DFT results

When tetragonal Sn₃CuO₄ (No. 99) (-1.6% biaxial strain in the (001) plane) is calculated with r2SCAN+D3(BJ), the DOS near E_F (about ±0.2 eV) is 0.189 states/eV per atom, the E(ε) − E(0) is 6.294 meV atom⁻¹ and the average in-plane stress (tensile positive) is -3.808 GPa.
We ran PBE on a 2D slab of ReWSe₄ and found that its DOS near E_F (about ±0.2 eV) is 0.417 states/eV per atom.
We ran PBE on orthorhombic Mo₂TaNbSi₄ (No. 47) and found that its DOS near E_F (about ±0.2 eV) is 0.592 states/eV per atom.
We ran PBEsol on a 2D slab of molybdenum(IV) telluride (MoTe₂) (+1% uniaxial strain in its plane, at right angles to a shortest lattice vector) (remark: doubtful) and found that its DOS near E_F (about ±0.2 eV) is 0.227 states/eV per atom.
When orthorhombic TaZrGe₂ (No. 25) is calculated with MS2, the DOS near E_F (about ±0.2 eV) is 0.443 states/eV per atom and the ⟨v_F⟩ is 5.959 10⁵ m/s.
We ran PBEsol on Sn2GeSi (Pmm2) (+0.75% biaxial strain in the (100) plane) and found that its DOS near E_F (about ±0.2 eV) is 0.075 states/eV per atom, its E(ε) − E(0) is 1.040 meV atom⁻¹ and its average in-plane stress (tensile positive) is 0.857 GPa.
We ran PBE on tetragonal PbCuBaO₄ (No. 107) and found that its DOS near E_F (about ±0.2 eV) is 0.376 states/eV per atom.
We ran optB88-vdW on tetragonal sodium iron arsenide (NaFeAs) (No. 129) (+1.2% biaxial strain in the (001) plane) and found that its DOS near E_F (about ±0.2 eV) is 0.525 states/eV per atom, its E(ε) − E(0) is 2.303 meV atom⁻¹ and its average in-plane stress (tensile positive) is 1.479 GPa.